DFT results

With r2SCAN, we obtain for the (1 0 0) surface of Co3Ni (Pmma, No. 51) a surface energy γ of 2.31 J/m².
With r2SCAN+rVV10 with HSE06 band edges, we obtain for Fm-3m NaI(100) on Cmce P(010) a valence-band edge of NaI above that of P of -1.55 eV and a conduction-band edge of NaI above that of P of 2.52 eV.